Calculated properties

- bare (100)-oriented copper surface, ordered monolayer of the alkyne C8H6 (R-C≡CH → RCC* + ½ H2, R = phenyl), 3.94 molecules per nm², 2 per cell: optB88-vdW on rev-vdW-DF2 geometries (remark: this kind of calculation missed its lab check; such changes were mostly too negative; noisy by about 0.05 eV) ΔWF upon coating -1.32 eV
- a-InGaZnO$_{4}$, reaction In-O + H2 → In-H + H-O of one molecule with one In-O bond, at one 2.26 Å bond picked as typical, with the attacked In bonded to 6 O, and the leaving O to 2 Zn and 2 In at angles of 90°, 99° and 132° to the bond, at the transition state: r2SCAN+rVV10 (remark: a learned potential made the glass; reducing the cations instead may be far more favourable) net Bader charge of the indium atom under attack 1.90 e, Bader charge of the leaving oxygen -1.24 e, Bader charge of the molecule's attacking hydrogen -0.30 e, Bader charge on the transferred H atom 0.29 e
- clean β-Ga$_{2}$O$_{3}$(010), reaction Ga* + 3 HCl(g) + 2 THF(g) → Ga vacancy holding 3 H + GaCl3(THF)2(g) at a top Ga atom (originally bonded to 3 O), 1.37 nm² cell: ωB97M-V//r2SCAN+rVV10 (remark: not checked against measurements; the surface is metastable, as it has a lower form) overall reaction energy, normalised to the number of atoms removed -5.72 eV
- gaseous AlMe3(PH3), name: trimethyl(phosphine)aluminium: binary-encounter-Bethe (BEB) theory on G0W0 levels//ωB97X-D3(BJ) (remark: not checked against measurements) total cross section for ionization by electron impact at 70 eV 18.7 Å², total cross section for ionization by electron impact at 100 eV 17.6 Å², total cross section for ionization by electron impact at 200 eV 13.3 Å², total cross section for ionization by electron impact at 500 eV 7.50 Å², total cross section for ionization by electron impact at 1000 eV 4.47 Å²
- reactant complex of the gas-phase reaction MoCp2 + SiH3NHSiH3 → MoH(N(SiH3)2)Cp2, triplet; second reactant: a molecular model of an imide bridge; surface modeled: silicon nitride: PW6B95-D3(BJ)//ωB97X-D3(BJ) (remark: not checked against measurements) ΔH_298 with respect to the isolated reactants -26.5 kJ mol⁻¹
- bare Rh(111), band of the symmetric Rh-Si stretch of SiH bonded to three Rh (one mode per cell) at the reacting site after the step SiH2Cl* → SiH2* + Cl* (earlier: SiH2Cl2 dissociates at its bond to Cl), 1.0 nm² cell: r2SCAN+rVV10 (remark: the product may have lower forms) average bond length for the stretching mode 2.286 Å, longitudinal Cartesian force constant between the bonded atoms 8.3 eV/Å²
- WO3 (space group P21/c), interstitial Pt: r2SCAN with HSE06 band edges (remark: a lower state may be missing; spin-orbit coupling matters here, and is left out; less sure for a partly filled d or f shell; the host's gap is unsure) ε(+4/+2) − E$_{v}$ 2.07 eV, E$_{c}$ − ε(+4/+2) 1.03 eV
- non-crystalline Ga-Zn oxide of metal composition Ga:Zn = 2:1, Zn atom (bonded to 4 O; 3.68 Å from the defect) at an O vacancy (charge 0; the missing O was bonded to 3 Ga; nearest metals Ga at 1.3 Å, Ga at 1.8 Å, Ga at 2.9 Å, Zn at 3.4 Å and Ga at 3.5 Å): DFT (r2SCAN) (remark: such values missed their lab check; a learned potential made the glass; includes a lasting rearrangement of the glass; the sign means little, as η is near 1) electric quadrupole interaction constant C_Q(⁶⁷Zn) 26.5 MHz, asymmetry parameter η of the electric field gradient tensor 0.90
- gaseous PFBr2, name: dibromofluorophosphine: binary-encounter-Bethe (BEB) theory on G0W0 levels//ωB97X-D3(BJ) (remark: not checked against measurements) ionization rate constant K$_{iz}$ for Maxwellian electrons at T$_{e}$ = 2 eV 3.3e-16 m³/s, ionization rate constant K$_{iz}$ for Maxwellian electrons at T$_{e}$ = 3 eV 2.8e-15 m³/s, ionization rate constant K$_{iz}$ for Maxwellian electrons at T$_{e}$ = 5 eV 1.8e-14 m³/s, ionization rate constant K$_{iz}$ for Maxwellian electrons at T$_{e}$ = 10 eV 9.2e-14 m³/s
- dissociation of adsorbed SiFCH3 into adsorbed SiCH3 and F on the Co/Si-terminated CoSi2(110) surface: rev-vdW-DF2 transition-state Si–F bond length for the bond being broken 1.97 Å, ν‡ (magnitude of the imaginary frequency, fixed slab) 113 cm-1, net atomic Bader charges summed over the adsorbate in the transition state -0.31 e, ZPVE correction to the forward barrier height -0.03 eV
- anatase-phase TiO$_{2}$(101) after fluorination, with 5.2 nm⁻² terminal F and 5.2 nm⁻² bridging F, etch step *TiF + HF(g) → *TiF-F + H (on 1 O), where F is shared with Ti (HF splitting its H-F bond), at a site with one Ti that starts bonded to O at 1.86, O at 1.93, O at 1.93, O at 1.96, O at 2.00 and F at 1.98 Å, 1.16 nm² cell: transition-state theory on rev-vdW-DF2//r2SCAN+rVV10 (remark: not checked against measurements) log₁₀ of the barrier-crossing rate (s⁻¹ per free site) from the gas phase at 25 °C and 1 Torr -22.8, log₁₀ of the barrier-crossing rate (s⁻¹ per free site) from the gas phase at 250 °C and 1 Torr -12.0, log₁₀ of the barrier-crossing rate (s⁻¹ per free site) from the gas phase at 600 °C and 1 Torr -6.3, log10 k (k in s⁻¹, reaction from the adsorbed state, 25 °C) -16.0, log10 k (k in s⁻¹, reaction from the adsorbed state, 250 °C) -4.3
- monoclinic HfO$_{2}$, S on the O site adjacent to Ba on the Hf site (S$_\text{O}$–Ba$_\text{Hf}$), charge +2, at a 3-fold site of O, C1 symmetry, atom: the defect's S, with 2 O, 3 Hf and 1 Ba as neighbours: PBEsol at r2SCAN's lattice highest local vibrational mode (LVM) frequency with only this atom allowed to move 524 cm-1
- amorphous In-Ga-Zn-O (In:Ga:Zn = 2:1:3), O atom (neighbours Zn at 2.01 Å (which has 4 O), Zn at 2.04 Å (5 O), In at 2.12 Å (5 O), In at 2.15 Å (5 O); 2.12 Å from the defect) at an O vacancy (charge +2; the missing O was bonded to 1 In, 1 Ga and 2 Zn; nearest metals Zn at 1.8 Å, In at 2.1 Å, Zn at 2.5 Å, Ga at 2.7 Å and Zn at 3.1 Å), 1 eV broadening, energy scale calibrated to ZnO's measured peak: LAK with a full core hole on r2SCAN geometries (remark: not checked against measurements; a learned potential made the glass; includes a lasting rearrangement of the glass) peak absorption cross section at the oxygen K edge (1st peak out of 5) 0.79 Mb, maximum cross-section σ$_{max}$ of O K-edge absorption peak 2 of 5 0.95 Mb, oxygen K-edge X-ray absorption cross section at peak 3 of 5 0.49 Mb, oxygen K-edge X-ray absorption cross section at peak 4 of 5 0.60 Mb, oxygen K-edge X-ray absorption cross section at peak 5 of 5 0.48 Mb
- B1 MgO, Fe on the Mg site (Fe$_\text{Mg}$), charge +2, spin 2, about D4h symmetry, nucleus: Fe with 6 O at 1.90 to 2.09 Å, part of the defect and with the most spin: PBEsol on HSE06 geometries (remark: transition-metal guests' couplings missed their lab check; the orbital term is left out, and may be large) isotropic hyperfine constant a of iron-57 -13.5 MHz, iron-57 axial hyperfine constant (A∥ − A$_{iso}$)/2 3.77 MHz
- amorphous In-Ga-Zn oxide (In:Ga:Zn = 2:1:1), In atom (bonded to 5 O; 3.07 Å from the defect) at interstitial H (charge +1; as a hydroxyl; nearest metals Ga at 2.4 Å, Ga at 2.6 Å, Ga at 2.8 Å, In at 3.1 Å and Zn at 3.1 Å): DFT (r2SCAN) (remark: not checked against measurements; a learned potential made the glass; without the cell's charged background, about 0.2 eV higher per unit of positive charge; with the core hole its sign may differ) initial-state contribution to the In 1s binding energy shift from the average over In atoms in the defect-free film -0.23 eV, ΔE$_{B}$(In 1s, initial state) with respect to the same site in the defect-free cell 0.06 eV
- rutile SnO$_{2}$ (space group P4$_{2}$/mnm, no. 136), Ga on the Sn site (Ga$_\text{Sn}$), net spin 2 μB at charge +1 and 1 μB at charge 0, in a metastable form at charge 0: HSE06 + one-dimensional multiphonon theory (remark: the carrier changes its orbital on the way; from an extrapolated curve; other routes probably dominate; such values missed their lab check badly, and real capture can be far faster) direct non-radiative multiphonon capture cross-section for electrons at 300 K, defect initially in charge state +1 7.1e-22 cm², direct non-radiative multiphonon capture cross-section for electrons at 150 K, defect initially in charge state +1 1.4e-22 cm², direct non-radiative multiphonon capture cross-section for electrons at 450 K, defect initially in charge state +1 2.5e-21 cm², direct multiphonon rate coefficient for electron capture at T = 300 K into the defect with initial charge q = +1 1.7e-14 cm³/s, thermal activation energy of σ$_{n}$ near 300 K, electron capture at q = +1 0.08 eV
- silicon (111) terminated atop every surface silicon atom by hydrogen, with 5.2 hydrogen per nm² exchanged for chlorine, one impact of a neutral 50 eV Ar atom, incident along the normal, on a line that passes 1.16 Å from Cl 2.0 Å above the top and 1.16 Å from Si 0.1 Å below the top, slab at 0 K, depths below the host's highest atom, negative above it: r2SCAN molecular dynamics (remark: one trajectory, not a mean) instantaneous separation r between the projectile and its nearest neighbour at 0.8 fs 3.66 Å, instantaneous separation r between the projectile and its nearest neighbour at 5 fs 3.05 Å, instantaneous separation r between the projectile and its nearest neighbour at 9.2 fs 2.46 Å, instantaneous separation r between the projectile and its nearest neighbour at 13.5 fs 1.94 Å, instantaneous separation r between the projectile and its nearest neighbour at 18.1 fs 1.63 Å, instantaneous separation r between the projectile and its nearest neighbour at 19.1 fs 1.62 Å
- Nb4N3 (space group I4/mmm): DFT (r2SCAN) unit-cell parameter a 4.394 Å, unit-cell parameter c 8.611 Å [experiment: a = 4.386, c = 8.683 Å (γ)]
- Si-N cleavage reaction in the SiN_x wet etch by aqueous H$_{3}$PO$_{4}$ (model cluster SiF$_{3}$-NHSiH$_{3}$), 6 further explicit waters, etchant at 1 mol/L, associative path: ωB97M-V/SMD//B3LYP-D4 (remark: this method missed its lab check; ωB97M-V's Si-N barriers are far below those from measured etch rates) ΔE‡_elec(gas) contribution to ΔG‡ (25 °C) -7.5 kJ mol⁻¹, continuum solvation component of the Gibbs free energy barrier at 25 °C 62.4 kJ mol⁻¹, zero-point vibrational energy (ZPVE) contribution to the Gibbs energy of activation at 25 °C -9.2 kJ mol⁻¹, thermal enthalpy contribution to ΔG‡ at 25 °C -0.3 kJ mol⁻¹, entropic contribution (−TΔS‡) to the Gibbs free energy of activation at 25 °C -1.5 kJ mol⁻¹
- bare GaN(10-10), ordered monolayer of the amine C18H39N (R-NH2 → RNH2*, R = octadecyl), 4.06 molecules per nm², 2 per cell: rev-vdW-DF2 (remark: this kind of calculation missed its lab check; such changes were mostly too negative; protons moved, so the layer isn't quite the equation's product) surface-dipole contribution to the work function change on coating (vacuum-level step, no band bending) -1.68 eV
- gas-phase oxidative addition MoHCp(CO)2 + Si2H6 → MoH(SiH3)2Cp(CO)2: ωB97M-V//ωB97X-D3(BJ) (remark: this method missed its lab check on activation energies) enthalpy of activation at 298 K (singlet pathway, from separated reactants) -34.7 kJ mol⁻¹
- α-cristobalite SiO$_{2}$(101) with 4.9 Q³ silanols/nm², C atom (in C3H8O3V; bonded to 3 H and C; one of 2 alike) of the adsorbed product of the step O-VO(OiPr)2* + H2O → O-VO(OH)(OiPr)* + iPrOH (earlier: VO(OiPr)3 binds at O-H and loses OiPr as iPrOH), coverage 0.61 per nm²: HSE06 ΔSCF on r2SCAN+rVV10 geometries (remark: not checked against measurements; the product may have lower forms) core-level C 1s binding-energy shift (relative to C bonded to 3 H and C in gaseous VO(OiPr)3) -0.21 eV
- interstitial H in amorphous In-Ga-O with an In/Ga atomic ratio of 1/2, 180-atom sample no. 7, Fermi level at the conduction band minimum, against ½H2: DD-PBE0 (remark: a learned potential made the glass; not checked against measurements) min. E$_{f}$ over sites (charge state +1) -0.50 eV
- P-4m2 phase of GaAlAs$_{2}$ with silicon substituted for 1.56% of its arsenic atoms (3.4×10²⁰ dopants per cm³), ordered alloy, periodic array of neutral dopants, at the undoped r2SCAN lattice, no spin-orbit coupling: DFT (r2SCAN) (remark: the same calculation in HSE06 missed its lab check) optical mass for E ∥ c in the rigid-band model of the undoped crystal at matched hole density 0.465 m0, optical mass m*$_{opt}$ normal to c (undoped host, rigid bands, same hole concentration) 0.469 m0